DFT results

## MgTaPtAu (space group P4/mmm, #123), 2 + 2 superlattice
PBEsol results
formation energy per atom: -0.51 eV per atom